Computed values

Compound, Symmetry, System, experiment, Theory, Result
TlPbSbBr6, P312, -, -, HSE06 hybrid DFT, computed lowest direct bandgap 2.948 eV
tetragonal tungsten bronze K3Li2Nb5O15, No. 127, (110)-plane biaxial strain: +3%, unstrained K3Li2Nb5O15 (P4bm): band gap = 3.2 eV (298 K), HSE06 hybrid DFT, "computed lowest direct bandgap 3.447 eV; hole eff. mass (directional harmonic avg.) 1.914 m₀; strain-induced change in total energy 26.52 meV per atom; average in-plane normal stress (+ tensile, − compressive) 10.65 GPa"